First-principles data

r²SCAN ΔSCF on r²SCAN+rVV10 geometries predicts that a C atom (in CH3; bonded to 3 H, and to Si of the surface) of reacted AlMe2(OiPr) (split into C4H10AlO (on Si) and CH3 (on Si)) on bare Si(100), with buckled dimers (p(2×2)) (coverage 0.85 per nm²) (remark: not checked against measurements; other products may be lower) has a C 1s core-level shift with respect to C bound to 3 H and Al in gaseous dimethylaluminum isopropoxide of -0.58 eV, an initial-state part of the C 1s shift (relative to C bonded to 3 H and Al in gaseous AlMe2(OiPr)) of 1.44 eV and a final-state (screening) part of the C 1s shift (relative to C bonded to 3 H and Al in gaseous AlMe2(OiPr)) of -2.02 eV.

rev-vdW-DF2 predicts that cleavage of chlorine from surface-bound Al(CH3)ClI, with Al(CH3)I and Cl both staying adsorbed, on θ-CuAl2(001) terminated by aluminum (remark: this method puts whole depositions too far uphill) has a reaction energy with each species adsorbed separately of 0.13 eV.

optB88-vdW//r²SCAN+rVV10 gives the reaction C4H12NSi* + H2O → C4H13NOSi + H* at a full inhibitor layer of bis(dimethylamino)dimethylsilane (bound by SiMe2(NMe2)2 + H* → SiC4H12N* + C2H7N; 2.3 per nm²) on hydroxylated monoclinic ZrO2 (-111) surface with a bridging OH density of 4.5 nm⁻² (1.33 nm² cell) (remark: r2SCAN+rVV10 missed its lab check on layers' densities and losses; a higher saddle may lie on the way) an activation energy E_a referenced to the adsorbed state of 1.40 eV and a transition-state energy referenced to the reactants at infinite separation of 0.44 eV.

ωB97M-V//ωB97X-D3(BJ) gives the gas-phase reaction Ru(OAc)2⁻ → Ru(OAc) + OAc⁻ (remark: not checked against measurements) an energy of dissociation at 0 K of 2.48 eV.

r2SCAN meta-GGA predicts that Al-site Fe at the (111) superlattice intrinsic stacking fault in cubic scandium trialuminide in No. 221 (with a shift of 1/3[-1-12]) (remark: not checked against measurements) has a ΔE_seg (site adjacent to the fault plane, nearest position, negative = segregation favored) of -0.171 eV and a change in fault energy per 1% of sites, estimated for a dilute random solid solution of -6.8 mJ/m².

r2SCAN meta-GGA predicts that an O atom (bonded to 1 In and 3 Zn; 3.69 Å from the defect) at interstitial H (charge +1; as a hydroxyl; nearest metals Zn at 2.4 Å, Zn at 2.6 Å, Zn at 2.6 Å, Zn at 2.6 Å and Zn at 2.7 Å) in amorphous InZnO_x (In/Zn = 1/2) (remark: not checked against measurements; a learned potential made the glass; the structure isn't a minimum in HSE06; without the cell's charged background, about 0.2 eV higher per unit of positive charge; with the core hole its sign may differ) has an initial-state chemical shift of the O 1s binding energy from its mean in the defect-free film of 0.17 eV and an initial-state ΔBE(O 1s) vs. the same atom without the defect of 0.04 eV.

r2SCAN meta-GGA predicts that Al-Ca divacancy in Al2Ca in Fd-3m (remark: not checked against measurements) has a binding energy for Al vacancy and Ca vacancy (energy released on pairing) of 0.24 eV.

HSE06 on r²SCAN geometries gives a Ga atom (bonded to 4 O; 3.87 Å from the defect) at an O vacancy holding one H (charge +1; as H on metal; the missing O was bonded to 3 Ga and 1 Zn; nearest metals Ga at 2.1 Å, Zn at 2.2 Å, Ga at 2.4 Å, Ga at 2.5 Å and Ga at 3.1 Å) in low-density non-crystalline InGaZnO4 (mass density 5.53 g/cm³) (remark: such values missed their lab check; a learned potential made the glass; the structure isn't a minimum in HSE06) a C_Q (e²qQ/h) of ⁷¹Ga of 16.5 MHz.

B2GP-PLYP-D3(BJ)//ωB97X-D3(BJ) predicts that the gas-phase dissociative ionization e⁻ + Mg(OH)(OtBu) → Mg(OH) + OtBu⁺ (rearranged) + 2 e⁻ (remark: not checked against measurements) has a thermochemical onset at 0 K of 9.98 eV.

r²SCAN-D4//ωB97X-D3(BJ) predicts that the gas-phase ligand-exchange reaction SiH2Cl2 + AlI3 → SiHCl2I + AlHI2 (remark: not checked against measurements) has an enthalpy of the singlet transition state relative to the separated reactants at 298 K of 68.5 kJ/mol.

transition-state theory on rev-vdW-DF2//r²SCAN+rVV10 (no better than guessing on published processes) gives the initial uptake of HfCl4 after the inhibitor trimethoxy(propyl)silane (100 Pa; a layer with a one-molecule gap in each cell wherever it stays) on bare C54-TiSi2(001) versus amorphous SiO2 with 4.1 OH per nm² (precursor at 10 Pa) (remark: this method missed its lab check on sticking probabilities; first steps on ideal surfaces, not a film's selectivity; one patch of a glass that a learned potential made; the slab has a lower form; this approach missed its lab check on selectivity; uptake on TiSi2(001) is rough) a log10 of the uptake rate on TiSi2(001) over that on SiO2 at 150 °C of 0.1, a log10 of the uptake rate on TiSi2(001) over that on SiO2 at 250 °C of 0.4 and a log10 of the uptake rate on TiSi2(001) over that on SiO2 at 350 °C of 1.0.

r²SCAN-D4//ωB97X-D3(BJ) predicts that the reaction SiHBr2I(g) → SiHBrI(g) + Br(g) (remark: not checked against measurements) has a bond dissociation energy D_0 of 3.72 eV.

PBEsol on HSE06 geometries predicts that a vacancy of O next to interstitial H in hexagonal La2O3 in P-3m1 (charge -2, spin 3/2, on the O site with 4 La at a mean 2.39 Å, about C3v symmetry, nucleus: H with 4 La at 2.33 to 2.44 Å, part of the defect, 3.63 Å from the atom with the most spin) (remark: the ground state is unsure) has an isotropic hyperfine constant a of the ¹H nucleus of -6.48 MHz, an axial component b of the ¹H hyperfine tensor (with A∥ = a + 2b) of 1.71 MHz and a Voronoi spin population of the atom of 0.291 electrons.

rev-vdW-DF2//r²SCAN+rVV10 gives the reaction BH3(g) → BH2* + H* (dissociative adsorption; BH2 goes to the Si atom and H to the P atom) at the two atoms of one dimer (bare Si and bare P) on clean Si(001)-2x1 (2.36 nm² cell) (remark: not checked against measurements) an adsorption energy before reaction (negative if bound) of -1.61 eV and a product energy referenced to the separated reactants of -1.11 eV.

RPBE predicts that C2H2 on the bare (001) surface of TiSi2 in the C54 structure (coverage 0.64 per nm², intact) (remark: the thin slab distorts; the surface is metastable, as it has a lower form) has a shortest C(adsorbate)-Si(surface) bond length of 1.89 Å.

r²SCAN+rVV10 predicts that the reaction Si-O + H2O → Si-OH + H-O of one molecule with one Si-O bond in amorphous Y2Si2O7 (at one 1.57 Å bond picked for a low transition state, with the attacked Si bonded to 4 O, and the leaving O to 1 Si and 1 Y at an angle of 139° to the bond) (remark: a learned potential made the glass; other bonds change too; the attacked bond doesn't fully break; includes a lasting rearrangement of the glass) has a ΔZPE of reaction (vs. free molecule + bare glass) of 0.11 eV.